At the PBEsol on HSE06+D3(BJ) geometries level, an O dangling bond (backed by three Hf) (charge -1; 2.0 Å into the amorphous HfO2 from the interface; nearest its centre are O at 0.0 Å, Hf at 2.2 Å and Hf at 2.2 Å) in a stack of single-layer MoS2 with an amorphous HfO2 overlayer (remark: atoms' shifts narrowly missed their lab check; one small model of the interface) shows an initial-state S 2p binding energy shift due to the defect, for a single atom 3.8 Å from the defect centre of -0.20 eV.